DFT results

Task: estimate the r2SCAN meta-GGA result for a Si dangling bond (backed by two C and one N) near the interface of nitrided SiO2 on 4H-SiC(11-20) (0.6 Å into the 4H-SiC from interface 1, total charge +1, reaction: among the atoms of Si-H, a step that forms C-H) (remark: one path at one site in one model; a more direct path may be much lower; the same calculation in HSE06 missed its lab check).
Answer: energy of the transition state relative to the neutral passivated site alone and a hole at the valence edge of 4H-SiC 2.79 eV